Calculated properties

formula	space group	method	result
In₄PtRh	P4/mmm	r²SCAN	average volume per atom 21.5 Å³/atom
Co₄Mn₃Ge	I4/mmm	r²SCAN	elastic stiffness C11 381 GPa; elastic stiffness C12 84.3 GPa; elastic stiffness C13 156 GPa; elastic stiffness C33 303 GPa; elastic stiffness C44 157 GPa; elastic stiffness C66 78.2 GPa